Simulation summary

B-type scandium sesquioxide in C2/m, at 3 GPa; SG4; computed band gap Eg 3.52 eV [expt.: Sc2O3 (cubic, Ia-3) at ambient pressure: band gap 6.0 eV]
molybdenum selenide (Mo2Se) in P-3m1, on the lattice of Bi2Se; HSE06 hybrid DFT; computed band gap Eg 0.00 eV
C16H22Br6F2As2Sn in P-1; DD-RSH-CAM; computed band gap Eg 3.78 eV
plumbic oxide in Pnma, +3% uniaxial strain along [010], other dimensions held; HSE06 hybrid DFT (remark: doubtful); computed band gap Eg 0.25 eV [expt.: unstrained PbO2 (β, P42/mnm): optical gap 1.7 eV]
AlMnSb2O8 in Cmmm; HSE06 hybrid DFT; computed band gap Eg 2.23 eV
aluminum indium arsenide (Al2InAs3) in Cmc21; r2SCAN meta-GGA; computed band gap Eg 1.75 eV
rubidium calcium magnesium antimonide (Rb2CaMgSb2) in P-4m2, +1% uniaxial strain along [001], other dimensions held; evGW0@r2SCAN; computed band gap Eg 2.18 eV
tungsten nickel gallium sulfide (W4NiGaS8) in F-43m; HSE12s; computed band gap Eg 0.00 eV
sodium chromium hydride (Na3CrH6) in C2/m, -0.5% biaxial strain in the (001) plane; HSE06 hybrid DFT; computed band gap Eg 4.49 eV
Mg2GdLi in I4/mmm; HSE06 hybrid DFT; computed band gap Eg 0.00 eV
MgHg2S2Se in C2; HSE06 hybrid DFT; computed band gap Eg 1.91 eV
lutetium cobalt fluoride (LuCoF5) in C2/c; SOGGA; computed band gap Eg 0.25 eV
SrAl2ZrO6 in R32; PBE0-1/3; computed band gap Eg 6.60 eV
Hf4ZrSnN8 in Amm2, -2.4% uniaxial strain along [010]; TASK; computed band gap Eg 0.68 eV
HgN6 in P21/c, +1.5% biaxial strain in the (100) plane; TPSSh; computed band gap Eg 3.29 eV
zirconium titanium vanadium germanide (Zr3TiV2Ge4) in Amm2; HSE06 hybrid DFT; computed band gap Eg 0.00 eV